Computed values

Zn2MnWN4 (space group I-42m, #121) by r²SCAN → B/G ratio 2.55, P-wave velocity VP 5.72 km/s, shear sound velocity 2.90 km/s, average sound speed v_avg 3.26 km/s, Debye temperature 419 K, amorphous limit of the lattice thermal conductivity 1.2 W m⁻¹ K⁻¹
Y3Ni2Ga4 (space group C2/m, #12) by r²SCAN → V/N 19 Å³ per atom
MnFeCo2P2 (space group Pmc21) by r²SCAN → formation energy -0.5 eV per atom
Zr3Pt3Zn2Al (space group Amm2, #38) by r²SCAN → density of states at the Fermi level with spin-orbit coupling 0.53 per eV per atom, cohesive energy including spin-orbit coupling 5.29 eV per atom
YbPt2Si2 (space group I4/mmm, #139) by r²SCAN → Yb 5d orbital occupancy per atom 2.0, centre of gravity of the occupied Yb 5d states with respect to the Fermi energy -4.38 eV, Yb 4f orbital occupancy per atom 13.7, centre of gravity of the occupied Yb 4f states with respect to the Fermi energy -0.36 eV, Pt 5d orbital occupancy per atom 9.0, centre of gravity of the occupied Pt 5d states with respect to the Fermi energy -4.39 eV
LaRh5 (space group Imma, #74) by r²SCAN → avg. Bader vol. (La) 19.8 Å³, avg. Bader vol. (Rh) 16.8 Å³
Cs2BO3 (space group P63/mmc, #194) by r²SCAN → effective valence band density of states (300 K) 7.2e+20 per cm³, energy offset ΔE to the next same-spin valence band 0.00 eV, absolute energy difference between the majority- and minority-spin VBMs 0.31 eV
Ba6Bi3O2 (space group I4/mmm) by r2SCAN+rVV10 → Vzz(O) -0.27 ×10²¹ V/m², O-site field-gradient asymmetry parameter 0.00, size of the O NMR quadrupolar coupling CQ 0.164 MHz, highest ν_NQR(O) 0.049 MHz
Cs2OsCl2F4 (space group Fmmm, #69) by r2SCAN+rVV10 → calculated minimum direct band gap 0.65 eV, calculated energy gap including spin-orbit interaction 0.68 eV
YZn4 (space group I4/mmm, #139) by r²SCAN → Vzz(Y) 3.41 ×10²¹ V/m², Y-site field-gradient asymmetry parameter 0.00
ScZr2NbO (space group P4/mmm, #123) by r²SCAN → Vzz(O) -2.19 ×10²¹ V/m², O-site field-gradient asymmetry parameter 0.00, size of the O NMR quadrupolar coupling CQ 1.36 MHz, highest ν_NQR(O) 0.407 MHz
Sr2Mg4Au3In (space group P-4m2) by r²SCAN → bulk elastic modulus 50 GPa
AgPdSbO4 (space group Imma, #74) by r²SCAN → bulk elastic modulus 120 GPa
Hf2MoIr (space group P4/mmm, #123) by r²SCAN → N_5d(EF) of Hf in states/(eV·Hf atom) 0.41, N_4d(EF) of Mo in states/(eV·Mo atom) 1.20, N_5d(EF) of Ir in states/(eV·Ir atom) 0.59
LaAuBi2 (space group P4/nmm, #129) by r2SCAN+rVV10 → Vzz(La) -1.68 ×10²¹ V/m², La-site field-gradient asymmetry parameter 0.00, size of the La NMR quadrupolar coupling CQ 8.37 MHz, highest ν_NQR(La) 1.79 MHz
Nb5AlP2 (space group I4/mcm, #140) by r²SCAN → Vzz(Al) 0.38 ×10²¹ V/m², Al-site field-gradient asymmetry parameter 0.00, size of the Al NMR quadrupolar coupling CQ 1.36 MHz, highest ν_NQR(Al) 0.408 MHz, Vzz(P) 2.77 ×10²¹ V/m², P-site field-gradient asymmetry parameter 0.08